| crystal | space group | case | theory | remark | result |
|---|---|---|---|---|---|
| WFe2Ni | P4/mmm | +1.6% biaxial strain in the (001) plane | LDA | - | density of states within about 0.2 eV of the Fermi level 0.904 states/eV per atom; mean Fermi velocity 2.697 10⁵ m/s; largest spin moment on one atom 0.000 μB |
| SrRhNiBiSb | P4/nmm | +6.75% shear strain between [100] and [001] | r2SCAN | - | density of states within about 0.2 eV of the Fermi level 0.627 states/eV per atom; shear stress 2.164 GPa |
| Li8Cu | C2/m | on the lattice of Ag8Cu | r2SCAN | - | density of states within about 0.2 eV of the Fermi level 0.392 states/eV per atom |
| Hf3Ir2PdZnIn2 | Amm2 | - | LDA | - | density of states within about 0.2 eV of the Fermi level 0.580 states/eV per atom |
| ZrSnSe2Te2 | P-3m1 | -1.5% biaxial strain in the (0001) plane | r²SCAN+D3(BJ) | - | density of states within about 0.2 eV of the Fermi level 0.266 states/eV per atom; energy relative to the unstrained cell 4.527 meV/atom; mean in-plane stress, positive in tension -1.690 GPa |
| V2MoTiN4 | P-6m2 | - | PBEsol | - | density of states within about 0.2 eV of the Fermi level 0.560 states/eV per atom; shear modulus (Hill average) 219.6 GPa; Young's modulus (Hill average) 541.1 GPa; elastic constant C11 575.4 GPa; elastic constant C12 197.4 GPa; elastic constant C13 183.9 GPa |
| Al2Cu | I4/mmm | - | r²SCAN-L | - | density of states within about 0.2 eV of the Fermi level 0.341 states/eV per atom; mean Fermi velocity 11.23 10⁵ m/s; energy relative to the I4/mcm structure 48.28 meV/atom |
| Ti4AuAsC2 | P-6m2 | - | vdW-DF-cx | - | density of states within about 0.2 eV of the Fermi level 0.728 states/eV per atom |
| ordered Sr0.25Ba0.75Au | P3m1 | - | MS-PBEl | - | density of states within about 0.2 eV of the Fermi level 0.620 states/eV per atom |
| Ba2Cd2Sb2O | I4/mmm | on the lattice of Ba2Sr2Sb2O | LDA | - | density of states within about 0.2 eV of the Fermi level 0.311 states/eV per atom |
| orthorhombic nickel germanide | - | - | LDA (VWN) | - | density of states within about 0.2 eV of the Fermi level 0.294 states/eV per atom |
| 1T-niobium diselenide | - | +2.4% uniaxial strain along [11-20], other dimensions held | r²SCAN+rVV10 | - | density of states within about 0.2 eV of the Fermi level 0.637 states/eV per atom; mean Fermi velocity 4.308 10⁵ m/s; energy relative to the unstrained cell 5.085 meV/atom; uniaxial stress, positive in tension 3.021 GPa |
| MgCo4Ga3 | P4/mmm | - | rVV10 | - | density of states within about 0.2 eV of the Fermi level 0.351 states/eV per atom; shear modulus (Hill average) 86.45 GPa; Young's modulus (Hill average) 218.0 GPa; elastic constant C11 281.7 GPa; elastic constant C12 67.15 GPa; elastic constant C13 109.4 GPa |
| ZnGe3C2 | P3m1 | - | PBEsol | doubtful | density of states within about 0.2 eV of the Fermi level 0.341 states/eV per atom |
| Ti2GaN | P63/mmc | +1.6% uniaxial strain along [1-100] | AM05 | - | density of states within about 0.2 eV of the Fermi level 0.422 states/eV per atom |
| CaAg2Ga3 | P6/mmm | on the lattice of SrAg2Ga3 | LDA | - | density of states within about 0.2 eV of the Fermi level 0.308 states/eV per atom |
| Zr3NbN | Pm-3m | - | PBEsol | - | density of states within about 0.2 eV of the Fermi level 0.589 states/eV per atom; shear modulus (Hill average) 83.69 GPa; Young's modulus (Hill average) 214.3 GPa; elastic constant C11 258.8 GPa; elastic constant C12 114.2 GPa; elastic constant C44 92.26 GPa |
| TmNiGe | P63/mmc | on the lattice of TmAuGe | HISS | - | density of states within about 0.2 eV of the Fermi level 0.459 states/eV per atom; spin polarisation near the Fermi level -1.65 %; largest spin moment on one atom 1.996 μB |
| CoNi4Cu2 | C2/m | - | HSE06 | doubtful: the cell isn't fully relaxed | density of states within about 0.2 eV of the Fermi level 0.269 states/eV per atom; spin polarisation near the Fermi level -22.73 %; largest spin moment on one atom 2.151 μB |
| 1T-zirconium ditelluride | - | -1% uniaxial strain along [11-20] | HSE06+D3(BJ) | - | density of states within about 0.2 eV of the Fermi level 0.148 states/eV per atom |
| CaTcF6 | R-3 | -2% biaxial strain in the (0001) plane | r2SCAN | doubtful: the average over energy may be far from the value at the Fermi level itself, and can even change the other way | density of states within about 0.2 eV of the Fermi level 1.913 states/eV per atom |
| Nb4Mn | I4/m | on the lattice of V4Mn | r²SCAN+rVV10 | - | density of states within about 0.2 eV of the Fermi level 0.593 states/eV per atom |
| La2W2C3 | C2/m | - | PBEsol | - | density of states within about 0.2 eV of the Fermi level 0.378 states/eV per atom |
| TaAsTe | Immm | - | HSE06 | - | density of states within about 0.2 eV of the Fermi level 0.331 states/eV per atom |